[ωB97M-V//r2SCAN+rVV10] dimer-reconstructed Si(100)-(2×1) surface with each dimer atom capped by one H, etch step (*Ge)2(*SiH)SiH + F2(g) → (*Ge)2SiHF + *SiHF (F2 breaking the Si-Si dimer bond; Ge in place of two of the site's Si neighbours), 1.18 nm² cell (remark: not checked against measurements): energy change from the separated reactants to the product = -8.01 eV, reaction energy from the separated reactants to the product, at the best site found = -8.09 eV